Computed values

| Formula | Symmetry | Case | Functional | Result |
|---|---|---|---|---|
| Ti6Ge2Si | P-62m | - | PBEsol | average volume per atom 15.7 A^3/atom |
| Cu2O3 | Fdd2, No. 43 | same cell size and shape as Ag2O3 | HSE06 | computed Eg^dir 1.134 eV |